Computed values

Within r2SCAN, a C–H defect pair (C_O–Hᵢ) in baddeleyite-type hafnium dioxide (charge +1, at a 3-fold site of O, C1 symmetry, atom: the defect's H, with 1 C and 1 Hf as neighbours) is found to have a valence angle ∠(C–H–Hf) of 103 degrees.